DFT results

[rev-vdW-DF2] SiOH adsorbed on Mo(321) (remark: this method missed its lab check): E_form (ref. H2O(g), SiH4(g), H2(g)) = -2.64 eV
[DD-PBE0] peroxide center from intrinsic hole trapping (q = +2) in amorphous indium-gallium-zinc oxide with a metal atom ratio of 3:1:2, within a few Å of a VBM O site (initial bond lengths: O–Zn 1.96 Å, O–In 2.05 and 2.07 Å), EF = E_CBM, vs. defect-free film (remark: a learned potential made the glass; not checked against measurements, and a related check on crystals missed; one site in one model): formation energy of the defect in the +2 charge state = 3.43 eV
[HSE06 (relaxed in HSE06)] N2 as a molecular interstitial in an amorphous InGaZnO4 model obtained by cooling at 3 K ps⁻¹, site: beside a void, form at q = 0: N2 molecule, metal bonds: none on either N, EC − EF = 0 eV, reference: N2(g) (remark: a learned potential made the glass; not checked against measurements; without dispersion; one site in one model): formation energy of the defect in the 0 charge state = 1.15 eV
[RPBE//rev-vdW-DF2] CH3CH(CH3)NC(CH3)N on Co/Si-terminated CoSi(100) (remark: the same calculation in rev-vdW-DF2 missed its lab check): E_form (ref. CH4(g), NH3(g), H2(g)) = 5.91 eV
[HISS] O_i in amorphous Ga2O3, site hosting a peroxo group at defect charge 0, each O bound to two Ga (1.97, 1.98 Å for one and 1.94, 1.95 Å for the other), Fermi level at the bottom of the conduction band, with respect to 1/2 O2 (remark: a learned potential made the glass; not checked against measurements, and a related check on crystals missed; one site in one model): formation energy of the defect in the 0 charge state = 0.87 eV, formation energy of the defect in the -2 charge state = -3.00 eV
[rev-vdW-DF2] cyclo-C(CHC)CCCHCH adsorbed on Ru(0001) (remark: this method missed its lab check): E_form using CH4 gas and H2 gas as references = 7.39 eV
[optB88-vdW//rev-vdW-DF2] CH2CHC adsorbed on Si-terminated ZrSi2(021) (axes c < a < b) (remark: the same calculation in rev-vdW-DF2 missed its lab check): E_form using CH4 gas and H2 gas as references = 2.82 eV
[RPBE//rev-vdW-DF2] Ta((CH3)3CN)(HN(CH3)2)(N(CH3)2)2N adsorbed on N-terminated ε-TaN(10-11) (remark: the same calculation in rev-vdW-DF2 missed its lab check): formation energy relative to Ta(s), CH4(g), NH3(g) and H2(g) = 8.29 eV